[r2SCAN meta-GGA] diffusion of the substitutional Mo–Ni-vacancy pair along the Σ3 (112)[1-10] STGB of CsCl-type NiAl (remark: not checked against measurements): point-defect segregation energy from bulk NiAl (negative if exothermic) = -0.35 eV